Within PBE0@PBE, InGaAlAs3 [Imm2] is found to have a calculated bandgap energy of 1.61 eV.

Within GGA-PBEsol, CsK₂Na [P4/mmm] is found to have a formation energy of 0.02 eV per atom.